First-principles data

[transition-state theory on ωB97M-V//r2SCAN+rVV10] a-HfO₂ with a surface OH coverage of 6.7 per nm², HfCl4 adsorbed on a full inhibitor layer of butanethiol (bound by BuSH + OH* → C4H9S* + H2O; 3.3 per nm²), 1.19 nm² cell, gas at 10 Pa (remark: not checked against measurements; one patch of a glass that a learned potential made; with estimated vibrations): log₁₀ of the equilibrium fractional surface coverage of the undissociated molecule at 250 °C, reactions excluded = 0.0
[RPBE ΔSCF on r2SCAN+rVV10 geometries] bare (110)-oriented molybdenum surface, C atom (in C5H15N2Si; bonded to 3 H and Si) of reacted SiMe2(NMe2)2 (split into C5H15N2Si (on Mo) and CH3 (on Mo)), coverage 0.89 per nm² (remark: not checked against measurements; other products may be lower): C 1s XPS chemical shift vs. C bonded to 3 H and Si in BDMADMS vapor with the adsorbate-free surface's work function added = -1.10 eV